Simulation summary

Within r²SCAN+U, Fe2O14P4Sr [#2] is found to have a C45 of 12.6 GPa, a C46 of 5.5 GPa and a C56 of 6.6 GPa.

AuHfN [#139] was studied in DFT (r2SCAN), where its reflectivity at 450 nm equals 34 %, its reflectivity at 550 nm equals 42 %, its reflectivity at 633 nm equals 51 % and its reflectivity at 650 nm equals 52 %.

Li5Ni7O12 [#5] was studied in r²SCAN+U, where its nearest-neighbour bond length d(Ni–O) equals 1.86 Å and its nearest-neighbour bond length d(Li–O) equals 1.98 Å.

Cl5FeKLi [#15] was studied in r²SCAN+U+rVV10, where its largest local spin moment inside an integration sphere equals 3.90 Bohr magnetons.

Within DFT (r2SCAN), Ga2NiZr2 [#12] is found to have a mean net atomic charge of Zr from Bader analysis of 1.45 e, a mean net atomic charge of Ni from Bader analysis of -0.99 e and a mean net atomic charge of Ga from Bader analysis of -0.95 e.

Ag3Co2La8 [#12] was studied in DFT (r2SCAN), where its magnetization equals 0.019 T and its electron spin polarisation at ε_F equals 8 %.

I6PbTh [#163] was studied in r²SCAN+rVV10, where its electric field gradient V_zz at I equals 22.4 ×10²¹ V/m², its η of the EFG at I equals 0.46, its magnitude of e²qQ/h at the I site equals 373 MHz and its max. NQR freq. (I) equals 108 MHz.

Within DFT (r2SCAN), Cu3OPSe3 [#8] is found to have a m_e* of 0.26 m_0.

As4Ba3Cd2 [#12] was studied in r²SCAN+rVV10, where its bulk modulus K equals 46 GPa.

Within r²SCAN+rVV10, Ce2Na3Se6Zr [#12] is found to have a 5d orbital population per Ce atom (occupied states) of 1.8, a 4f orbital population per Ce atom (occupied states) of 1.3, a normalized first moment of the occupied Ce 4f projected density of states about the VBM of -0.53 eV, a 4d orbital population per Zr atom (occupied states) of 2.7, a 4p orbital population per Se atom (occupied states) of 4.8 and a normalized first moment of the occupied Se 4p projected density of states about the VBM of -3.45 eV.

LaCu4As3 [P4/mmm] was studied in DFT (r2SCAN), where its bulk modulus K equals 97 GPa.

Within r²SCAN with spin–orbit coupling, BeCl4K2 [#11] is found to have a spin splitting of the valence band of 0.00 meV, a VB spin-splitting coefficient α of 0.00 eV Å, a conduction-band spin splitting Δ_c of 0.00 meV and a conduction-band spin-splitting coefficient α of 0.00 eV Å.

Within DFT (r2SCAN), AgGa3Ti2 [#44] is found to have a mean atomic volume of 16 Å³ per atom.

Au8Sc2Zn [#71] was studied in DFT (r2SCAN), where its L* equals 80, its CIELAB a* (+ red, − green) equals 1, its colour coordinate b* equals 5 and its metric chroma C*_ab equals 6.

Within DFT (r2SCAN), Co4GaGe3Sc2 [#115] is found to have a shear modulus of elasticity of 35.9 GPa, a tensile modulus of 99.2 GPa, a Poisson ratio of 0.38, a crystal density of 7.00 g cm⁻³, a bulk modulus of 138 GPa and a universal anisotropy factor A_U of 1.4.

Within DFT (r2SCAN), Au2Mg3 [#164] is found to have a free-carrier plasma energy without interband screening of 6.51 eV, a smallest eigenvalue of the unscreened plasma frequency tensor of 5.99 eV, a lowest plasmon energy of 8.80 eV, a plasmonic FOM (−Re ε/Im ε) at 633 nm of 0.24, an α_s (opaque sample) of 31 % and a visible light transmittance of a 10 nm film of 21 %.